PBEsol predicts that AgAl3As2Te2 in P-4m2 (-1.6% biaxial strain in the (100) plane) has a min. optical phonon freq. at Γ (imag. as negative) of 27.50 cm-1.

SevenNet-l3i5+D3(BJ) (machine-learned potential) predicts that rhombohedral ScAl₂CNO in R3̄m has a formation energy per atom of -1.69 eV atom⁻¹.

r²SCAN+rVV10 predicts that rhombohedral Ca₂LaP₂ in R3̄m has a formation energy per atom of -1.32 eV atom⁻¹.

r2SCAN predicts that tetragonal MgAuZn₂Se₄ in I4̄2m (biaxially strained by -1.2% in the (001) plane) (remark: without LO-TO splitting) has a top zone-centre optical mode of 296 cm-1.

r²SCAN+D3(BJ) gives rhombohedral ScIn₃Se₆ in R3m a formation energy per atom of -0.97 eV atom⁻¹.

vdW-DF-C09 predicts that NiPt2Zn in P4/mmm has an average DOS within approximately ±0.2 eV of the Fermi level of 1.039 states/eV per atom, a mean Fermi speed of 3.321 10⁵ m/s, a spin polarisation in the vicinity of the Fermi level of -0.56 % and a largest atomic spin magnetic moment of 0.246 μB.

PBEsol predicts that NiAuSn4 in P4/mmm has a cell volume per atom of 22.3 Å^3/atom.

r²SCAN+D3(BJ) gives Bi2S3 in P21/c (remark: without LO-TO splitting) a top zone-centre optical mode of 308 cm-1.